First-principles data

Calculations on Bi1 Li2 Mg1 (No. 123) with PBE yield a density of states within about 0.4 eV of the Fermi energy of 0.262 states/eV per atom.
Calculations on N-site Cl (ClN) in Mo1 N2 W1 (No. 194) (1 of 16 replaced) with PBE yield a density of states within about 0.4 eV of the Fermi energy of 0.476 states/eV per atom.
With r2SCAN, we obtain for C3 Nb1 Ta2 (No. 164) a density of states within about 0.4 eV of the Fermi energy of 0.307 states/eV per atom.
With PBE, we obtain for S-site As (AsS) (site 2 of 3) in Cd6 S5 Se1 (No. 164) (1 of 15 replaced) (remark: doubtful) a density of states within about 0.4 eV of the Fermi energy of 0.183 states/eV per atom.
With LDA, we obtain for C1 Ge1 Si2 (No. 156) a density of states within about 0.4 eV of the Fermi energy of 0.182 states/eV per atom.
With PBEsol, we obtain for As-site Ge (GeAs) (site 2 of 3) in As3 Ga4 N1 (No. 8) (Ge doping level: 8.33%) a density of states within about 0.4 eV of the Fermi energy of 0.131 states/eV per atom.
With r2SCAN, we obtain for a substitutional Pd atom (PdCo) in α-cobalt (No. 194) (1 of 36 replaced) a density of states within about 0.4 eV of the Fermi energy of 0.803 states/eV per atom, a DOS spin polarization near E_F of -66.79 %, a total magnetic moment per cell of 59.94 μ_B and a maximum local spin moment of 1.872 μ_B.
With r2SCAN, we obtain for Sb-site Sn (SnSb) in B1 In1 N1 Sb1 (No. 156) (at a (0001) biaxial strain of -1.2% (ordered structure's axes), site fraction 1/9) a density of states within about 0.4 eV of the Fermi energy of 0.129 states/eV per atom.
Calculations on Se-site Sb (SbSe) (site 3 of 4) in Mo1 Se2 Te2 W1 (No. 6) (Sb doping level: 6.25%) with PBE+D3(BJ) yield a density of states within about 0.4 eV of the Fermi energy of 0.305 states/eV per atom.
Calculations on Zn substituting for Al (next to 4 N) in Ga4Al2N5P (P3m1) (1 in 8) with LDA yield a density of states within about 0.4 eV of the Fermi energy of 0.043 states/eV per atom.
Calculations on Ti-site Zr (ZrTi) in Ba2 O6 Ru1 Ti1 (No. 225) (1 of 4 replaced) with PBEsol yield a density of states within about 0.4 eV of the Fermi energy of 0.305 states/eV per atom, a DOS spin polarization near E_F of -46.30 %, a total magnetic moment per cell of 7.998 μ_B and a maximum local spin moment of 1.029 μ_B.
With PBEsol, we obtain for Co3 Mo3 W2 (No. 5) a density of states within about 0.4 eV of the Fermi energy of 1.150 states/eV per atom.
Calculations on Sn-site Bi (BiSn) (next to 6 S) in S3 Sn1 Te1 Zr1 (No. 156) (1 of 6 replaced) with PBE+D3(BJ) yield a density of states within about 0.4 eV of the Fermi energy of 0.256 states/eV per atom.
Calculations on O4 Ti1 W1 (No. 113) with PBEsol yield a density of states within about 0.4 eV of the Fermi energy of 0.499 states/eV per atom.
Calculations on Co1 Sc1 Te1 (No. 215) with WC (remark: doubtful: the average over energy may be far from the value at the Fermi level itself, and can even change the other way) yield a density of states within about 0.4 eV of the Fermi energy of 0.603 states/eV per atom.
Calculations on the (11-20) surface of indium bismuthide (InBi) (No. 194) (8.7 Å thick) with PBE yield a density of states within about 0.4 eV of the Fermi energy of 0.713 states/eV per atom.